crystal, space group, case, functional, remark, result
amorphous Ga-Zn oxide (Ga:Zn = 5:1), -, "O atom (bonded to 3 Ga; 2.80 Å from the defect) at interstitial H (charge -1; as H on metal; nearest metals Ga at 1.5 Å, Ga at 2.7 Å, Ga at 2.8 Å, Ga at 3.2 Å and Zn at 3.4 Å)", LAK on r2SCAN geometries, such values missed their lab check; a learned potential made the glass; usually not the lowest form at this charge, nuclear quadrupole coupling constant C_Q of ¹⁷O 5.23 MHz
reaction Co(Me-amd)* + H* → Co* + HMe-amd* on Co/Si-terminated CoSi2(110), -, "HMe-amd: N,N'-dimethylacetamidine, Me-amd: N,N'-dimethylacetamidinate", RPBE//rev-vdW-DF2, this method puts whole depositions too far uphill, "reaction energy relative to isolated adsorbed species, without coadsorbate interactions -0.23 eV"
Si, -, "substitutional In atom neighboring a substitutional S atom, charge 0, spin 1/2, about C3v symmetry, nucleus: Si with 4 Si at 2.35 to 2.37 Å, 3.76 Å from the atom with the most spin, mean of 6 alike", DD-PBE0 on HSE06 geometries, probably depends on the cell's size, Voronoi spin population of the atom 0.015 electrons
BAs (F-43m) with C on 3.12% of the B sites (1.1×10²¹ cm⁻³), -, "periodic array of neutral dopants, at the undoped r2SCAN lattice, no spin-orbit coupling", HSE06 on r2SCAN geometries, not checked against measurements, shift with doping of the lowest-lying state of the split conduction band minimum (CBM) -0.184 eV; fraction of conduction-band-edge spectral weight in the lowest of the split levels 64 %; dopant-induced shift of the second-lowest CBM sublevel -0.011 eV; spectral weight of the second-lowest level of the split conduction band edge 28 %; doping-induced shift of the third-lowest sublevel of the split conduction band edge 0.712 eV; spectral weight of the third-lowest level of the split bottom of the conduction band 7 %
"H-passivated 4H-SiC(0001̄), one H on each outermost C, after 4.1 H per nm² have been taken up", -, surface area of 0.98 nm² per cell, r2SCAN+rVV10, "a rebuilt layer, which a real surface needn't reach; from a provisional projection; on the hexagonally stacked one of this polytype's two terraces", "mean ICOHP of the intact Si–C back bonds before modification, for surface Si bonded to 1 H of the added atoms -7.27 eV; mean ICOHP per intact Si–C back bond in the modified surface, surface Si carrying 1 added H -7.03 eV"
gaseous Fe(dmbd)(CO)3⁺, -, "doublet, cation of: tricarbonyl(2,3-dimethylbutadiene)iron", ωB97X-D3(BJ), -, center-to-ligand d_min(Fe–C) 1.847 Å; maximum Fe–C distance (central atom to ligand) 2.147 Å; smallest ∠(C–Fe–C) 92 °; largest C–Fe–C bond angle 96 °; smallest C-Fe-dmbd angle 107 degrees; largest C-Fe-dmbd angle 129 degrees
"initially bare monoclinic WO3(001), after replacing 1.8 O per nm² by S", -, "reaction O(surface) + H2S(g) → S(surface) + H2O(g), 1.08 nm² cell", RPBE//r2SCAN+rVV10, not checked against measurements, average ΔE of reaction over the coverage range from zero to the present coverage 0.20 eV; average reaction energy from 0.9 per nm² to this coverage 0.21 eV
monoclinic ZrO₂, "P2₁/c, No. 14", "Tc substitutional on Zr, overall spin moment 2 μB when the defect charge is -3, 1 μB when it is -4, metastable arrangement when it is -4", HSE06 hybrid DFT, one charge is never the lowest (negative U); the spin is unsure; one charge would lose its carrier to a band; such values missed their lab check, "lattice relaxation energy in charge state -3, starting from the relaxed structure of charge state -4 1.33 eV; Huang–Rhys factor in charge state -3, starting from the geometry of charge state -4 43; ħω_eff, charge state q = -3, along the -3/-4 configuration coordinate 27 meV; ħω_eff, charge state q = -4, along the -3/-4 configuration coordinate 27 meV"
gas-phase DEA channel ScCl₂(NiPr₂) + e⁻ → ScCl₂ + NiPr₂⁻, -, -, B2GP-PLYP-D3(BJ)//ωB97X-D3(BJ), not checked against measurements, thermodynamic threshold (T = 0 K) 3.54 eV
"lone Sc adatom on a suspended h-BN sheet, one layer thick, with a tetravacancy of one N and its three neighbours, its 6 edge atoms each saturated with one H", -, -, r2SCAN+rVV10, not checked against measurements; a lower state that displaces an atom of the sheet isn't counted, "E_b for penetration through the sheet, from the most stable site 0.83 eV"
beta-Si₃N₄, "P6₃/m, No. 176", "Al substitutional on Si neighboring an O substitutional on N, N site in a shell of 3 Si, mean radius 1.73 Å, charge states 0 and -1 with net moments of 0 μB and 1 μB respectively", HSE06 hybrid DFT, one charge is never the lowest (negative U); such values missed their lab check, "lattice relaxation energy in charge state 0, starting from the relaxed structure of charge state -1 3.44 eV"
In-Ga-O in the amorphous phase (In:Ga at. ratio 3:1), -, "O atom (bonded to 3 In and 1 Ga; 3.24 Å from the defect) at an O vacancy (charge 0; the missing O was bonded to 2 In and 2 Ga; nearest metals Ga at 1.7 Å, In at 2.3 Å, Ga at 2.4 Å, In at 2.5 Å and Ga at 3.5 Å)", r2SCAN meta-GGA, such values missed their lab check; a learned potential made the glass; the structure isn't a minimum in HSE06; it may ionize in a larger cell, nuclear quadrupole coupling constant C_Q of ¹⁷O -3.33 MHz; asymmetry parameter η of the electric field gradient tensor 0.59
lone Nb adatom on an octahedrally coordinated (1T) HfS₂ monolayer, -, -, HSE06//r2SCAN+rVV10, the same calculation in r2SCAN+rVV10 missed its lab check on barriers; may depend on the cell and k-mesh, "E_d (hopping, easiest direction) 1.382 eV"
In-Ga-O in the amorphous phase (In:Ga at. ratio 1:2), -, "O atom (bonded to 3 Ga; 2.48 Å from the defect) at interstitial H (charge -1; as H on metal; nearest metals Ga at 1.6 Å, Ga at 2.0 Å, Ga at 2.9 Å, Ga at 3.0 Å and In at 3.1 Å)", HSE06 on r2SCAN geometries, such values missed their lab check; a learned potential made the glass; usually not the lowest form at this charge, nuclear quadrupole coupling constant C_Q of ¹⁷O 6.30 MHz
wurtzite ZnO, P63mc, "P on O's site, net spin 1 μB at charge +6 and 0 μB at charge +5", r2SCAN meta-GGA, it has rearranged away from the named sites; the same atoms are lower as another defect; an unsure charge correction; one vibration describes it poorly; one charge would lose its carrier to a band; such values missed their lab check, "ħω_eff, charge state q = +6, along the +6/+5 configuration coordinate 11 meV; Huang–Rhys factor in charge state +5, starting from the geometry of charge state +6 61; ħω_eff, charge state q = +5, along the +6/+5 configuration coordinate 11 meV"
a shorted capacitor of tetragonal (P4mm) PbTiO3 (001) between O-ended IrO2(110) electrodes, -, "11 cation planes thick, ending in PbO, rutile IrO2 strained to fit the film, single domain", LDA on r2SCAN+rVV10 geometries, the same calculation in r2SCAN+rVV10 missed its lab check; an electrode reconstructed; an interface reacted; includes any change in the interface's bonding, Δφ_Bn on switching P from pointing toward the electrode to pointing away from it 0.34 eV
cristobalite-like GeSe₂, "I4̄2d, No. 122", Ru substitutional on Ge, r2SCAN+rVV10 with HSE06 band edges, less sure for a partly filled d or f shell; a lower state may be missing, charge-state transition level (0/−) referenced to the VBM 1.51 eV; charge-state transition level (0/−) under the CBM 0.86 eV
Ga dangling bond (backed by three N) with Ge in place of the Ga near the interface of HfO2 on GaN(0001), -, "HfO₂/GaN interface 1, gallium-polar (0001) orientation of the GaN, 0.7 Å into the GaN", HISS, one site in one model; a hybrid's energy for a metal is a doubtful reference; not checked against measurements, passivation reaction energy (negative if exothermic) exchanging atoms with Ge and α-Ga (Fermi level at mid-gap of GaN) 1.35 eV
amorphous In-Zn oxide (In:Zn = 1:2), -, O atom (of those within 4 Å) whose 1s level changes most at an O vacancy holding one H (charge +1), r2SCAN ΔSCF, not checked against measurements; a learned potential made the glass; some sites include a lasting rearrangement of the glass, site-to-site variation (1σ) in the O 1s core-level shift across 21 sites 0.29 eV
Pt(111) (clean surface), -, "C atom (in C12H9Co2O6; bonded to C and 2 Co, and to Pt of the surface) of reacted dicobalt hexacarbonyl tert-butylacetylene (split into C12H9Co2O6 (on Pt) and H (on Pt)), coverage = 0.94/nm2", r2SCAN ΔSCF on r2SCAN+rVV10 geometries, not checked against measurements; other products may be lower, "core-level C 1s binding-energy shift (relative to C bonded to H, C and 2 Co in gaseous CCTBA, after adding the adsorbate-free surface's work function) -1.09 eV; initial-state part of the C 1s shift (relative to C bonded to H, C and 2 Co in gaseous CCTBA, after adding the adsorbate-free surface's work function) 1.60 eV; final-state (screening) part of the C 1s shift (relative to C bonded to H, C and 2 Co in gaseous CCTBA, after adding the adsorbate-free surface's work function) -2.69 eV"
Ta4N3, I4/mmm, "Ni on Ta's site, vacancy-ordered rock-salt structure, the lowest of the inequivalent sites", r2SCAN meta-GGA, -, net Bader charge of nickel -0.09 e; Ni magnetic moment 0 Bohr magnetons; relaxation volume -1.2 Å3; nearest Ni–N separation 2.36 Å; nearest Ni–Ta separation 2.57 Å
GaN, -, "In substitutional on Ga neighboring a Ga vacancy defect, net magnetization 1 μB (q = -2), 0 μB (q = -3)", HISS, "from an extrapolated curve; such barriers missed their lab check, and real ones can be far lower", classical hole capture barrier at charge -3 from the configuration coordinate diagram 1.78 eV
aqueous cleavage of the Ti-N bond of Ti(NH2)3-NHTi(NH2)3 (a cluster model of a nitrogen-rich nitride of Ti) by water, -, "hydrolysis pathway, in pure water, 3 extra water molecules treated explicitly", LC-ωPBE-D3(BJ)/SMD//B3LYP-D4, "this method missed its lab check; includes the metal's uptake of water; the metal may hold too few waters; forms with a further bridge, which can be much lower, were left out", "ΔG of the reactant complex vs. separated reactants (25 °C) -421.3 kJ/mol; transition-state Gibbs energy with respect to the separated reactants (Ti–N scission, 25 °C) -390.2 kJ/mol"
"O/RuO₂(110) (single adatom, bare surface)", -, -, transition-state theory on RPBE with rev-vdW-DF2's prefactor, the same calculation in r2SCAN+rVV10 missed its lab check on barriers; the slab's magnetism may be an artefact, site-to-site jump frequency per path along the easiest direction at 25 °C 1.6e-10 s⁻¹; site-to-site jump frequency per path along the easiest direction at 100 °C 5.3e-06 s⁻¹; site-to-site jump frequency per path along the easiest direction at 250 °C 0.75 s⁻¹; site-to-site jump frequency per path along the easiest direction at 400 °C 540 s⁻¹